Simulation summary

r2SCAN+rVV10 run on BaRhSb in P2_1/c finished: barium 5p occupation number per atom = 6.0, band center ε_5p − EF of occupied Ba states = -13.73 eV, rhodium 4d occupation number per atom = 8.7, band center ε_4d − EF of occupied Rh states = -2.17 eV, antimony 5s occupation number per atom = 1.7, band center ε_5s − EF of occupied Sb states = -9.63 eV
r²SCAN run on YCd3P3 in P6_3/mmc finished: E above hull = 23 meV/atom, E_coh = 3.12 eV per atom, ρ = 5.30 g/cm3
r2SCAN+rVV10 run on Ba2ScAu3Sb4 in P-4m2 finished: minimum gold–antimony bond distance d_min = 2.75 Å, minimum scandium–antimony bond distance d_min = 2.89 Å, minimum barium–antimony bond distance d_min = 3.64 Å
r2SCAN+rVV10 shifted to the HSE06 gap run on CaLaCuTeS2 in Cmcm finished: static refractive index n(0) = 2.56, high-frequency relative permittivity = 6.56, index of refraction at 589 nm = 2.81, Δn (long-wavelength limit) = 0.078, 589 nm birefringence = 0.064, direct optical absorption onset E_onset at 1 μm⁻¹ = 2.44 eV
r²SCAN run on MgPd3Sn in C2/c finished: density of states at the Fermi energy including spin-orbit interaction = 0.32 per eV per atom
r²SCAN run on WCr2Ni9 in P4/mmm finished: ε1 at 633 nm = 0.24, imaginary part of the dielectric function at 633 nm = 38
r²SCAN run on V2NiRh in P4/mmm finished: interband ε2 at 0.5 eV = 53, interband ε2 at 0.75 eV = 37, interband ε2 at 1 eV = 34, interband ε2 at 1.25 eV = 41, interband ε2 at 1.5 eV = 49, interband ε2 at 2 eV = 36
r²SCAN run on Y2Ir4CuSi3 in P-4m2 finished: electronic density of states at the Fermi level N(EF) = 0.53 per eV per atom
r2SCAN+rVV10 run on ordered Sn0.5Ge0.5Te in R-3m finished: stiffness coefficient c11 = 98.7 GPa, stiffness coefficient c12 = 16.6 GPa, stiffness coefficient c13 = 34.5 GPa, stiffness coefficient c33 = 82.2 GPa, stiffness coefficient c44 = 58.4 GPa, stiffness coefficient c14 = 24.5 GPa
r²SCAN run on Pd2Au in Immm finished: magnetization = 0.11 T, spin polarization at EF = -55 %
r²SCAN run on La2Rh4ZnSi3 in P-4m2 finished: hyperbolic bandwidth = 0.00 eV, avg. Im ε_inter for λ from 800 to 2500 nm = 38
r²SCAN run on PmTm3S6 in P2_1/m (remark: 4f levels left out) finished: calculated minimum direct band gap = 1.34 eV